DFT results

Task: estimate the HSE06 on r2SCAN geometries result for the recoil ejection of F from the surface of Si(111):H (1 H per top Si) after H → F exchange at 0.9 sites/nm² (F recoil perpendicular to and away from the surface, outermost site, 1 F–Si surface bond, cell area 1.15 nm², 0 K) (remark: the same calculation in r2SCAN missed its lab check on differences between elements' cohesive energies).
Answer: frozen-atom removal energy (to take neutral F far away with every atom frozen) 5.71 eV